compound & symmetry & functional & ε(0) & lab value \\
\hline
KLiMnO2 & C2/m & r2SCAN+U and HSE06 & 9 & - \\
HoWO4Cl & C2/m, #12 & DFT-r2SCAN & 9 & - \\
Nd2(C3H2O6)3·6H2O & R32, #155 & r2SCAN and r2SCAN+rVV10 & 5 & - \\
GeO2N & Pm, #6 & r2SCAN and r2SCAN+rVV10 & 5 & - \\
YScO3 & P63/mmc, #194 & DFT-r2SCAN & 20 & YScO3 (amorphous): static permittivity 17 (film) \\
ZnCr2VO6 & P1, #1 & r2SCAN+U and HSE06 & 15 & - \\
BeSnN2 & Pna21, #33 & DFT-r2SCAN & 12 & - \\
γ-FeO(OH) & Cmc21 & r2SCAN+U+rVV10 and HSE06 & 13 & FeO(OH) (goethite, Pnma): static permittivity 12 (mineral, radio to microwave frequency) \\
In4Te3 & Pnnm, #58 & r2SCAN and r2SCAN+rVV10 & 31 & - \\
α-MnB2O4 & - & r2SCAN+U and HSE06 & 11 & - \\
Sr2LaSbO6 & P21/c, #14 & DFT-r2SCAN & 18 & Sr2LaSbO6 (cubic): static permittivity 13.6 (at 1 MHz) \\
BaAu2GeSeS3 & P1, #1 & r2SCAN and r2SCAN+rVV10 & 12 & - \\
Cu2ZnGeTeS3 & Cm, #8 & DFT-r2SCAN & 12 & - \\
CuSeO4 & Pnma, #62 & r2SCAN and HSE06 & 7 & - \\
LiLa4CoO8 & Cmmm & r2SCAN+U and HSE06 & 36 & - \\
type-II clathrate Si & - & DFT-r2SCAN & 9 & Si (phase not stated): static permittivity 12 (77 K) \\
LaTiSbO6 & P312, #149 & DFT-r2SCAN & 22 & - \\
V3O5 & P2/c, #13 & r2SCAN+U and PBEsol+U & 21 & - \\
Cs2Se3 & Cmc21, #36 & r2SCAN and r2SCAN+rVV10 & 7 & - \\
ordered Cr2Se1.5S1.5 & R3, #146 & r2SCAN and PBEsol+U & 22 & - \\
alpha-Ca3Al2N4 & - & DFT-r2SCAN & 15 & - \\
AgSnTeO6 & C2/c, #15 & r2SCAN and HSE06 & 11 & - \\
C8H10Br2MnN4O2 & C2/c & r2SCAN+rVV10 and HSE06 & 5 & - \\
ZrRhAs & F-43m, #216 & DFT-r2SCAN & 21 & - \\
DySI & Pmmn, #59 & r2SCAN and r2SCAN+rVV10 & 9 & - \\
CaCu2O4 & I41/a, #88 & DFT-r2SCAN & 12 & - \\
Y2GeO5 & C2/c & DFT-r2SCAN & 12 & - \\
Sr2CuO3 & Immm, #71 & PBEsol+U & 15 & - \\
ZnFeF4 & Cmmm, #65 & r2SCAN+U and HSE06 & 7 & - \\
ZrV2O6 & Cm, #8 & r2SCAN+U and HSE06 & 31 & - \\
Mg3WN4 & Pmn21, #31 & DFT-r2SCAN & 9 & - \\
LiFeP2O7 & P21 & r2SCAN+U and HSE06 & 8 & - \\